Simulation summary

Q: What does MS2 give for neutral copper at an interstitial site (Cu(i)) in ordered Hf0.5Zr0.5SnS4 (space group P2/m) (24-atom cell, from the pure elements) (remark: doubtful: it includes the strain energy of another functional's geometry)?
A: The defect formation enthalpy ΔH_f is -0.15 eV.

Q: What does SevenNet-l3i5 (machine-learned potential) give for Ba3PdPt2Mn3Ga3 (space group Cm)?
A: The mean atomic volume is 25.4 Å³ per atom.

Q: What does HISS give for the (11-20) facet of Bi1 F1 S1 (space group P63mc) (4.0 Å film)?
A: The theoretical direct gap E_g,dir is 3.713 eV.

Task: estimate the LDA+SOC result for a two-dimensional structure of As1 Cl1 Te1 (space group P3m1) (1 layer) (remark: doubtful).
Answer: ionization potential 5.48 eV

Task: estimate the r2SCAN result for a thin (11-20)-oriented layer of Cu1 P1 Y1 (about 8 Å thick (on the ordered crystal's own axes), with Au for the outermost Cu).
Answer: electronic density of states near the Fermi level (within about 0.2 eV) 0.314 states/eV per atom

Task: estimate the GAM result for V4CrMn3 (space group P4/mmm).
Answer: theoretical VBM–CBM gap 0.00 eV

Task: estimate the MACE-MPA-0 (machine-learned potential) result for Pd1 Ta3 (space group Pm-3n).
Answer: mean atomic volume 17.0 Å³ per atom

Q: What does rVV10 give for tungsten-site gold (Au(W)) in 2H-tungsten ditelluride (1 in 8) (remark: doubtful: the moment doesn't fit the electron count, so bands are partly filled on this k-mesh)?
A: The theoretical ε(lowest unoccupied) − ε(highest occupied) is 0.000 eV.